r2SCAN+U run on rhombohedral Cs2U3MoO12 (R-3m, #166) finished: site moments (U) = 0.09 μB, site moments (Mo) = 1.04 μB
r2SCAN+rVV10 run on tetragonal Cs2CaAt2Cl2 (I4/mmm, #139) finished: electron mass (in the ab plane) = 0.32 m_e, electron mass (along c) = 0.29 m_e